Calculated properties

| Compound | Symmetry | Method | E_form [eV atom⁻¹] |
|---|---|---|---|
| HgAuO2 | P-1 | r2SCAN | -0.25 |
| tetragonal RbBS₂O₈ | P4/ncc | r2SCAN | -1.81 |
| tetragonal PtRhNiNb | I-4m2 | r2SCAN | -0.54 |
| tetragonal UEuLiF₈ | I-4 | r2SCAN+U | -3.84 |
| trigonal GdLaRb₂O₄ | P-3m1 | r2SCAN | -2.83 |
| monoclinic AgYSrSe₃ | P2₁/m | r2SCAN+rVV10 | -1.76 |
| tetragonal GaCu₂Y₅ | I4/mcm | r2SCAN | -0.29 |
| tetragonal In₂Ag₆Sr | P4/mmm | r2SCAN | -0.15 |
| orthorhombic MoY₃C₃ | Cmcm | r2SCAN | -0.46 |
| KHgAsO4 | I-4 | r2SCAN | -1.28 |
| monoclinic C₆H₁₀Br₂N₂ | P2₁/c | r2SCAN+rVV10 | -0.24 |
| triclinic C₁₀H₁₂O₂ | P-1 | r2SCAN+rVV10 | -0.06 |